Computed values

Compound; Space group; Case; Functional; Result
B₂O₅Si; P3₁21, No. 152; -; HSE; calculated least direct gap 8.42 eV
Mg₃MoN₄; P1̄, No. 2; (101̄) surface; GGA-PBEsol; ionization potential 4.6 eV
Mg2(BO3)(OH); Pnma; (031) surface; r²SCAN+rVV10; surface energy 0.9 J/m2
CuInN₄SiSn₂; P2₁/c, No. 14; -; r²SCAN+rVV10; formation energy -0.2 eV/atom
CaPb2Cd5O8; I4/mmm; -; r²SCAN; "shear modulus 49 GPa; Young's modulus 131 GPa"
BiSc2Se5; C2/m; -; r²SCAN+rVV10; "density 5.64 g/cm³; energy above competing phases 67 meV/atom; cohesive energy 4.37 eV/atom"
CdO₇Sb₂Sr; Imma, No. 74; -; HSE; magnetic moment 0.0 μB/atom
VNiB; Pnma; (210) surface, no spin; r²SCAN; work function 4.9 eV